Computed values

According to WC, CaH2GeO4 (I-42d, No. 122) (remark: doubtful: it includes the strain energy of another functional's geometry) has an E_f of -1.9 eV/atom.
According to rigid-ion Morse (force field), TiSiO4 (C2, No. 5) has an atomic volume of 18 A^3/atom.